Simulation summary

Task: estimate the HSE06@PBE result for the (001) face of orthorhombic indium(II) sulfide (t_film = 7.9 Å).
Answer: electron affinity χ 4.0 eV

Q: What does DFT-PBE give for the (111) face of fluorite-type PtSn2 (t_film = 3.8 Å)?
A: The density of states within about 0.2 eV of the Fermi energy is 0.778 states/eV per atom.

Q: What does DFT (LDA) give for the (110) face of CrS2 (chromium disulfide) [I-42d] (t_film = 5.4 Å) (remark: doubtful: it includes the strain energy of another functional's geometry)?
A: The γ_surf is 0.2 J m-2.

Q: What does vdW-DF-C09 give for a 2D form of FeSe (ferrous selenide) [P4/nmm] (3-layer-thick film) (remark: doubtful)?
A: The calculated electronic band gap is 0.0 eV.